DFT results

| compound | system | method | remark | substitution energy [eV] |
|---|---|---|---|---|
| AlCl3 | Sn substituting for Al in a sheet, 1 in 8 | DFT (LDA) | doubtful: it includes the strain energy of another functional's geometry | 3.6 |